formula	symmetry	system	functional	remark	result
acac adsorbed on Al/Ni-terminated NiAl(110) precovered with 6.4 O per nm²	-	0.94 nm² cell, acac: acetylacetonate	rev-vdW-DF2	the search may have missed a lower arrangement of the layer	net Bader charge on the adsorbate -1.07 e; work function change on adsorption -1.63 eV; highest harmonic wavenumber of the adsorbate 3116 cm-1
PbNb3S6	P6_3/mcm, no. 193	r2SCAN structure	PBEsol	-	ballistic conductance per area (across the (0001) plane) 0.0540 ×10¹⁵ S/m²; ballistic conductance per area (across the (10-10) plane) 0.244 ×10¹⁵ S/m²; ballistic conductance per area (across the (11-20) plane) 0.245 ×10¹⁵ S/m²; ballistic conductance per area (across the (10-11) plane) 0.232 ×10¹⁵ S/m²
gas-phase dissociative ionization e⁻ + Ir(acac)3 → Ir(acac)2 + acac⁺ (rearranged) + 2 e⁻	-	acac: acetylacetonato	r2SCAN-D4//ωB97X-D3(BJ)	not checked against measurements	thermochemical threshold energy at 0 K 11.80 eV
V_O defect in amorphous InGaZnO4 with a low density of 5.53 g/cm³	-	168-atom sample no. 3	HISS + transition-state theory with r2SCAN prefactors	a learned potential made the glass; not checked against measurements; corrected for the glass's own relaxation	activation energy of the defect's diffusivity (charge +2, 100 to 400 °C) 1.52 eV; log10 of the diffusivity's Arrhenius prefactor in cm²/s (charge +2, 100 to 400 °C) 0.4
interstitial H in amorphous Ga2O3	-	Fermi level at the conduction band minimum, against ½H2	r2SCAN	a learned potential made the glass; not checked against measurements	standard deviation over samples of the formation energy at the most stable site (charge +1) 0.17 eV; standard deviation over samples of the formation energy at the most stable site (charge -1, counting only the hydride at -1) 0.25 eV
Al 6-mer on clean Si(100) reconstructed p(2×2) with buckled dimers	-	unreacted with the surface	HSE06+D3(BJ)//r2SCAN+rVV10	the same calculation in r2SCAN+rVV10 missed its lab check; the flat form isn't level	energy of the heaped or upright form less the flat-lying form 1.35 eV
3-atom Pt cluster on a single sheet of h-BN	-	lowest form found, unreacted with the surface	PBEsol	the same calculation in r2SCAN+rVV10 missed its lab check; the program warned about an electronic state	binding energy per atom against free atoms (positive if bound) 3.49 eV
SiF3I adsorbed on Si-terminated MnP-type RhSi(011) (axes b < a < c)	-	-	optB88-vdW//rev-vdW-DF2	the same calculation in rev-vdW-DF2 missed its lab check	adsorption energy (negative if bound) -0.52 eV; formation energy (against HF(g), SiH4(g), HI(g) and H2(g)) -5.12 eV
In-Ga-Zn oxide (amorphous, 1:4:1 metal atomic ratio)	-	Ga atom (bonded to 4 O at 1.80 to 1.87 Å) (the higher in coupling of 2 such), defect-free, quenched sample 2	r2SCAN	such values missed their lab check; a learned potential made the glass	quadrupole coupling C_Q of ⁷¹Ga 16.9 MHz; field-gradient asymmetry η 0.29
Cp/Si-terminated CoSi2(111)	-	1.49 nm² cell	rev-vdW-DF2	not checked against measurements	mean formation energy per adsorbate (0.7 per nm², against CH4(g) and H2(g)) 5.36 eV; mean formation energy per adsorbate (1.3 per nm², against CH4(g) and H2(g)) 5.42 eV; mean formation energy per adsorbate (2.0 per nm², against CH4(g) and H2(g)) 5.44 eV; mean formation energy per adsorbate (2.7 per nm², against CH4(g) and H2(g)) 5.50 eV; mean formation energy per adsorbate (4.0 per nm², against CH4(g) and H2(g)) 5.78 eV; mean formation energy per adsorbate (4.7 per nm², against CH4(g) and H2(g)) 5.89 eV
(101)-oriented α-cristobalite SiO2 with surface concentrations of 2.4 × 10¹⁴ OSi(CH3)3/cm² and 2.4 × 10¹⁴ OH/cm²	-	surface C atom (bonded to 3 H, and to Cl of the adsorbate; 1.3 Å below the adsorbate-free surface's top heavy atom) beside reacted Cl2 (split into CH3Cl (with CH3 from the slab, with no bond to the surface) and Cl (on Si)), coverage 0.61 per nm²	r2SCAN ΔSCF on r2SCAN+rVV10 geometries	its lab check passed, but had no case like this; one of several forms of this termination; other products may be lower	core-level C 1s binding energy (from the vacuum level of the adsorbate-free surface, calibrated to one measured line) 290.99 eV
Cu (fcc) sigma-3 (111)[1-10] symmetric tilt grain boundary containing Ta	-	one solute atom per 0.66 nm²	r2SCAN	not checked against measurements	free-surface segregation energy from a substitutional site in bulk Cu (negative if bound) (solute at its most stable site on either fracture surface) -0.03 eV